[vdW-DF-cx] tetragonal CLaOs₂Zn₂ [#123]: atomic volume = 16 Å³ per atom
[DFT-r2SCAN] orthorhombic AgAlO₂, (001) biaxial strain, ε_∥ = +1%, ε_⊥ = 0: photon energy at which the absorption coefficient reaches 10 μm⁻¹ = 4.082 eV, optical reflectivity at a wavelength of 589 nm = 11.33 %, n(589 nm) = 2.007, extinction coefficient at 589 nm = 0.107, n(193 nm) = 2.076, extinction coefficient at 193 nm = 0.551
[DFT-HSE06] orthorhombic Au₂V [#63], under biaxial strain of +2.4% in the (010) plane (remark: doubtful): total energy per atom referenced to zero strain = 12.91 meV/atom, average in-plane stress (σ_xx + σ_yy)/2 (tensile > 0) = 4.882 GPa
[DFT-r2SCAN] monoclinic CFe₂LaSi₂Y [#8], under uniaxial strain of +2.4% in the [010] direction: N(E) within ~0.2 eV of E_F = 0.440 states/eV per atom, total energy per atom referenced to zero strain = 5.874 meV/atom, σ_uniaxial (tensile > 0) = 4.660 GPa
[DFT-HSE06] monoclinic Cd₂Mg₂Se₃Te [#8]: relative energy vs. C2 ordering = 0.720 meV/atom
[DFT-r2SCAN] PdAlSn [R3m]: N(E) within ~0.2 eV of E_F = 0.379 states/eV per atom, mean carrier speed at the Fermi energy = 7.309 10⁵ m/s
[DFT-r2SCAN] orthorhombic Au₂BiIn [#47]: N(E) within ~0.2 eV of E_F = 0.410 states/eV per atom, mean carrier speed at the Fermi energy = 10.91 10⁵ m/s
[DFT-r2SCAN] tetragonal NbO₆TaV [#102], antiferromagnetic order between adjacent (001) planes (remark: doubtful: the gap is so narrow that the bands may be crossed or inverted): computed minimum direct energy gap = 0.233 eV
[SOGGA11] orthorhombic CoCr [#62], under 20 GPa: N(E) within ~0.2 eV of E_F = 1.206 states/eV per atom
[DFT-r2SCAN] orthorhombic B₄Mn₂W [#71], (010) biaxial strain, ε_∥ = +4.5%, ε_⊥ = 0: net magnetic moment μ = 0.7 Bohr magnetons per atom
[DFT-r2SCAN] orthorhombic CuRu₂Zr₃ [#65]: N(E) within ~0.2 eV of E_F = 0.596 states/eV per atom
[DFT-HSE06] tetragonal Br₅In₂K₃ [#139], (100) biaxial strain, ε_∥ = -3.6%, ε_⊥ = 0: computed VBM–CBM gap = 2.0 eV